Calculated properties

At the r2SCAN+rVV10//rev-vdW-DF2 level, Mo(CH2CHCH2)(CO)2* dissociation into Mo(CO)2* and CH2CHCH2* on Mo(111) (remark: the same calculation in rev-vdW-DF2 missed its lab check; the barrier may be far too high, as the path may not begin at the reactant's lowest pose) shows an energy barrier for the surface reaction from the adsorbed initial state of 0.71 eV.
According to harmonic transition-state theory on optB88-vdW//rev-vdW-DF2, the reaction Al(N(CH3)2)Cl2* → AlCl2* + N(CH3)2* on Al/Cu-terminated η2-CuAl(001) (axes b < c < a) (remark: the same calculation in rev-vdW-DF2 missed its lab check on barriers) has a log10 k_f(200 °C) in s⁻¹ of 1.4, a log10 k_f(300 °C) in s⁻¹ of 3.6, a log10 k_f(400 °C) in s⁻¹ of 5.1, a log10 of the reverse reaction rate per site in s⁻¹ at unit coverages and 300 °C of 8.6 and a log10 γ at 300 °C, γ = reaction probability per gas-surface collision of 0.0.
At the LAK on r2SCAN geometries level, an In atom (bonded to 5 O; 3.75 Å from the defect) at an O vacancy with one H 2.3 Å away (charge -1; as H on metal; the missing O was bonded to 2 In and 1 Zn; the metals nearest to the vacant site are In at 1.6 Å, In at 1.8 Å, Zn at 2.3 Å, Zn at 2.8 Å and Zn at 3.3 Å) in non-crystalline In–Ga–Zn oxide with [In]:[Ga]:[Zn] = 2:1:2 (remark: such values missed their lab check, which had only other elements; a learned potential made the glass; metals trap two of the electrons, and in HSE06 such forms are almost never as stable as charge +1) shows a ¹¹⁵In C_Q of 164 MHz.
According to LAK on r2SCAN geometries, an O atom (bonded to 1 Ga and 2 Zn; 2.77 Å from the defect) at an O vacancy (charge +2; the missing O was bonded to 3 Ga; nearest metals Ga at 2.3 Å, Ga at 2.4 Å, Ga at 2.7 Å, Zn at 2.9 Å and Ga at 3.1 Å) in amorphous oxide of Ga and Zn in the atomic ratio 2:1 (remark: such values missed their lab check; a learned potential made the glass; includes a lasting rearrangement of the glass) has a ¹⁷O quadrupole coupling C_Q (eQV_zz/h) of 4.22 MHz.
According to r2SCAN, the (110) surface of BeSe (F-43m) (18.3 Å slab, relaxed in the 1×1 cell, cut between atomic planes 1.83 Å apart, with Be and Se outermost on both sides, for the Be atom 1.87 Å below the outermost atom) has a vertical shift from the bulk lattice site (positive towards the vacuum) of 0.07 Å, an in-plane displacement from the bulk position of 0.01 Å, a net Bader charge of 1.61 e and a shortest beryllium-selenium distance of 2.238 Å.
At the PBEsol + Landauer transport level, Sn at the Σ9 symmetric tilt GB in fcc Rh with boundary plane (221) and tilt axis [1-10] (taking the place of rhodium atoms, 1.15 solute atoms per square nanometre) (remark: the same calculation in r2SCAN missed its lab check on pure metals' clean boundaries; may not be converged) shows a solute contribution to the specific grain boundary resistance of 0.054 fΩ m², an area-normalized resistance of 0.461 fΩ m², a mean reflection coefficient for electrons of 50.9 % and a Landauer conductance divided by cross-sectional area of 1.103 ×10¹⁵ S/m².
According to PBE0-D3(BJ)/SMD//B3LYP-D4, aqueous HF etching of the Si–O bond in Si(C(CH3)3)(OH)2-OSiH3 together with H3O⁺, a cluster model of a low-κ film or silane monolayer (with 3 extra water molecules treated explicitly, 1 mol L⁻¹ preassembled etchant, via an associative pathway) (remark: this method missed its lab check) has a free energy of the product complex with respect to the isolated reactants at 25 °C of 8.8 kJ/mol.
At the HSE06 level, hafnium-site tin adjacent to hafnium-site niobium in m-HfO2 (charge 0, spin 1/2, about C1 symmetry, nucleus: Nb with 7 O at 1.98 to 2.27 Å, part of the defect and with the most spin) (remark: not checked against measurements) shows a ⁹³Nb quadrupolar coupling constant (C_Q) of 125 MHz and an EFG asymmetry (V_xx − V_yy)/V_zz of 0.31.
At the PBEsol level, layered hexagonal GaN co-doped with 8.33 cat% Mg and 8.33 cat% Ti, held flat (Ga40Mg4Ti4N48 SQS supercell, one configuration, coherent with wurtzite (0001) at +2% biaxial strain) (remark: not checked against measurements) shows an energy relative to the wz film of 335.8 meV per formula unit.
At the HSE06 on r2SCAN geometries level, an In atom (bonded to 6 O at 2.11 to 2.42 Å) in non-crystalline In–Ga–Zn oxide with [In]:[Ga]:[Zn] = 3:2:1 (defect-free, melt-quenched sample 7) (remark: such values missed their lab check, which had only other elements; a learned potential made the glass) shows a ¹¹⁵In C_Q of -107 MHz.
At the r2SCAN+rVV10 level, the etch step (*Si)2(*SiH)Si• + CHF3(g) → (*Si)2(*SiH)SiF + CHF2(g) (the dangling bond taking F from CHF3) on hydrogen-passivated Si(100)-2×1 surface with one hydrogen atom on each dimer atom (1.18 nm² surface cell) shows a ZPE correction to the activation energy from the adsorbed state of -0.08 eV, a ZPE correction to the transition-state energy relative to the separated reactants of -0.07 eV, a zero-point energy term in the adsorption energy of the pre-reaction complex of 0.02 eV and a ZPE correction to the reaction energy (separated reactants → separated products) of -0.09 eV.
According to rev-vdW-DF2, the band of the bend of OH bonded to Si (mixed with the Si-O stretch of OH bonded to Si; 2 modes per cell) at the reacting site before the step O-SiMe3* + ZnEt2 → O-ZnEt* + SiMe3Et (earlier: SiMe3(NMe2) binds at O-H and loses NMe2 as HNMe2) on α-cristobalite SiO2(101) surface with 4.9 single silanol groups per nm² (cell area 1.6 nm²) (remark: not checked against measurements) has an out-of-plane IR intensity per cell of 210 km/mol.
According to r2SCAN molecular dynamics, a lattice O atom given an initial recoil energy in MgO (Fm-3m) (PKA coordinated by 6 Mg, 184-atom supercell, 0 K, recoil direction [0.63 1 -0.58], 40° from the direction to a bonded neighbor, impact parameter 0.9 Å with the Mg atom 3.5 Å ahead, single trajectory, PKA energy 81 eV) has an E_kin of the PKA at 2.52 fs of 76.79 eV, an E_kin of the PKA at 3.62 fs of 72.35 eV, an E_kin of the PKA at 5.5 fs of 64.81 eV, an E_kin of the PKA at 8.3 fs of 58.74 eV, an E_kin of the PKA at 12.49 fs of 27.39 eV and an E_kin of the PKA at 18.54 fs of 17.31 eV.
At the PBEsol ΔSCF on r2SCAN+rVV10 geometries level, a C atom (bonded to 3 C) of intact adsorbed Ru(EtCp)2 on bare Ge(100), with buckled dimers (p(2×2)) (coverage 0.78 per nm²) (remark: its lab check passed, but had no case like this; partly dissociated, with a bond stretched by over 18%; less sure, as electrons probably drifted into a level that the hole pulls down) shows a C 1s core ionization energy (relative to the vacuum level of the surface with no adsorbate, calibrated using one experimental peak) of 289.36 eV.
According to rev-vdW-DF2, Ni(tmeda)Cl2* + Al(C2H5)2* → Ni(tmeda)Cl* + Al(C2H5)2Cl* on Ni2Al3(10-11) (Al-terminated) (tmeda: tetramethylethylenediamine) (remark: this method missed its lab check) has a reaction barrier referenced to the separately adsorbed reactants of 0.64 eV.
According to PBEsol on r2SCAN geometries, Ag on Ru's site in RuSi (Pm-3m) (remark: not checked against measurements; may not be converged with the cell's size) has a defect formation energy of dissolved Ag, chemical potentials fixed by bulk Ag and bulk Ru of 3.71 eV.
At the RPBE//rev-vdW-DF2 level, the reaction Ti(N(CH3)2)3(Cp)* → Ti(cyclo[CCHCHCHCH])(N(CH3)2)3* + H* on Si-terminated C54-TiSi2(111) precovered with 3.3 N(CH3)2 per nm² (1.82 nm² cell) (remark: the barrier may be far too high, as the top wasn't joined to the reactant; no saddle, as the path falls straight to the products) shows a highest energy on the proposed pathway, relative to the vapor-phase reactant of 2.93 eV.
At the r2SCAN level, a Zn atom (neighbours O at 1.96, 1.99 and 2.04 Å; H at 1.60 Å; nearest metal In at 3.06 Å; 1.6 Å from the defect) at an O vacancy holding one H (charge -1; as H on metal; the missing O was bonded to 2 In and 2 Zn; nearest metals Zn at 1.7 Å, In at 2.2 Å, Zn at 2.3 Å, In at 2.6 Å and Zn at 3.7 Å) in non-crystalline In–Ga–Zn oxide with [In]:[Ga]:[Zn] = 3:1:1 (remark: such values missed their lab check; a learned potential made the glass; it may ionize in a larger cell; metals trap two of the electrons, and in HSE06 such forms are almost never as stable as charge +1; the sign means little, as η is near 1) shows a nuclear quadrupole coupling constant C_Q of ⁶⁷Zn of 19.5 MHz and an electric-field-gradient (EFG) asymmetry η of 0.99.
At the ωB97X-D3(BJ) level, the protolytic elimination of CH3CHCH2 from Ni(CH2CHCH2)2 + HBr to form Ni(CH2CHCH2)Br in the gas phase shows an entropy of activation at 298 K and 1 bar (singlet pathway, from separated reactants) of -137.4 J/(mol K) and a ZPE correction to the singlet barrier height measured from the isolated reactants of 2.0 kJ/mol.
At the HSE06-D3(BJ)//r2SCAN+rVV10 level, the reaction Cl* + H* → HCl(g) (recombinative desorption) at neighbouring atoms of two dimers in one row (Ge-Cl and Ge-H) on otherwise clean Ge(001)-2×1, with one P atom as the first atom's partner in its dimer (2.56 nm² cell) (remark: r2SCAN+rVV10 missed its lab check on barriers) shows a forward activation energy of 2.03 eV and an activation energy of the reverse reaction starting from the adsorbed products of 0.21 eV.
According to r2SCAN, Ni at the Σ9 (114)[1-10] symmetric tilt grain boundary in bcc W (substituting for W, 1.17 solute atoms per nm²) has a minimum Ni-W internuclear distance of 2.47 Å, a Bader charge of the Ni solute of -0.70 e and an expansion normal to the boundary relative to the clean boundary of -0.10 Å.
At the r2SCAN level, NbN (Fm-3m) (under a constant hydrostatic pressure of 8 GPa, in tension along [111], other stresses relaxed, stress and strain counted from the hydrostatic state) (remark: in r2SCAN the structure is unstable, or nearly so, even before it's strained) shows a separation of the niobium–nitrogen neighbours most extended by the load at 52.5% applied tensile strain of 2.512 Å, a separation of the niobium–nitrogen neighbours most extended by the load at 55% applied tensile strain of 2.535 Å, a separation of the niobium–nitrogen neighbours most extended by the load at 57.5% applied tensile strain of 2.558 Å and a separation of the niobium–nitrogen neighbours most extended by the load at 60% applied tensile strain of 2.581 Å.
According to binary-encounter-Bethe (BEB) theory on Hartree-Fock orbitals with an ωB97M-V threshold, gaseous Mo(PhEt) (name: (ethylbenzene)molybdenum) (remark: not checked against measurements) has a Maxwellian electron-impact ionization rate coefficient at T_e = 2 eV of 4.1e-15 m³/s and a Maxwellian electron-impact ionization rate coefficient at T_e = 3 eV of 1.7e-14 m³/s.
According to LC-ωPBE-D3(BJ)/SMD//B3LYP-D4, scission of the Si–P linkage in SiF3–PH2 (cluster representing Si:P) by the OH⁻ anion in water (microsolvated by 3 extra waters, 1 mol/L etchant, associative route) (remark: this method missed its lab check; no saddle was found, so a constrained structure stands in for it) has a Gibbs free energy difference ΔG at 25 °C of transition state 1 (Si-O formation accompanied by H transfer) with respect to the sum of the isolated reactants of 39.4 kJ/mol.